{"compound": "Ag2BC2", "space_group": "I4/mmm", "system": "on the lattice of Mg2BC2", "method": "DFT (PBEsol)", "remark": "without LO-TO splitting", "highest phonon wavenumber at q = 0 (without LO–TO splitting) [cm^-1]": 1520}